Computed values

We ran DFT-r2SCAN on a Pb3Ru electrode on a-HfSiO4 (remark: a learned potential made the glass) and found that its work function of the parted electrode is 3.93 eV and its unrelaxed work of separation is 0.168 J/m². We ran r²SCAN+rVV10 on LuNbO4 (22-1) on a Si (111) substrate, fit 2 and found that its shortest distance across is 1.70 Å. When the interface between CuZn (110) and Nb-terminated Nb2AlC (0001) is calculated with r²SCAN+rVV10, the work of separation is 4.09 J/m², the work of adhesion (at most twice the metal's surface energy) is 3.23 J/m², the contact angle is 0 degrees and the spacing is 2.25 Å. We ran r²SCAN+rVV10 on CaS (100) on a Na3OCl (100) substrate and found that its work of separation is 0.683 J/m², its shortest distance across is 2.42 Å and its interface dipole is 1.12 eV. We ran r²SCAN+rVV10 with HSE06 band edges on the SrNbO3 (101)/UO3 (100) interface, fit 3 (remark: this method failed a lab check: a barrier's change between two metals on one substrate) and found that its electron barrier is 0.343 eV and its hole barrier is 1.99 eV. When a BiOCl/PtSSe heterobilayer is calculated with r²SCAN+rVV10 with HSE06 band edges (remark: this method failed a lab check: barrier for holes), the hole barrier from the lower sheet into the upper is 2.18 eV. When Sc5Ti3N8 (R-3m) is calculated with DFT-r2SCAN, the volume is 10.5 Å³ per atom. When the interface between Cu (001) and rutile-structured TiO2 (100) is calculated with r²SCAN+rVV10, the spacing is 1.80 Å. When P6/mmm TaB2(10-11) on Pnma YF3(010) is calculated with r²SCAN+rVV10 (remark: this method failed a lab check: work of separation), the work of separation is 0.620 J/m². When Cmc21 Ag2GeS3(100) on P42/nmc HfO2(101) is calculated with r²SCAN+rVV10, the work of separation is 0.399 J/m², the shortest distance across is 2.48 Å and the interface dipole is -0.258 eV. We ran DFT-r2SCAN on Mo4FeB3 (I4/mcm) and found that its net moment is 0.00 μB per atom. We ran r²SCAN+rVV10 with HSE06 band edges on LuN (100) on InGaN2 (010) [wurtzite (10-10)] and found that its valence offset (film less substrate) is 1.08 eV and its conduction offset (film less substrate) is 0.553 eV. We ran r²SCAN with HSE06 band edges on LaTa on amorphous HfO2 (remark: a learned potential made the glass; doubtful) and found that its hole barrier is 4.55 eV. When PtSe2 monolayer on a Pb (111) electrode is calculated with r²SCAN+rVV10 with HSE06 band edges (remark: this method failed a lab check: a barrier's change between two contacts, against spectra), the electron barrier is 0.648 eV and the hole barrier is 1.09 eV. We ran r²SCAN+rVV10 on hexagonal GaN (11-20) on a PrAlO3 (01-12) substrate and found that its shortest distance across is 1.87 Å. When an In0.5625Al0.4375As/In0.6875Ga0.3125As0.3125P0.6875 heterostructure on InP(001) is calculated with HSE06+SOC, the electron barrier from the first layer into the second is -0.199 eV, the hole barrier from the first layer into the second is -0.00787 eV, the computed first layer's gap is 1.29 eV and the computed second layer's gap is 1.09 eV.